Simulation summary

formula	space group	functional	remark	highest Γ-point phonon frequency [1/cm]
SnSiO₄	C222₁	DFT-PBEsol	without LO-TO splitting	1036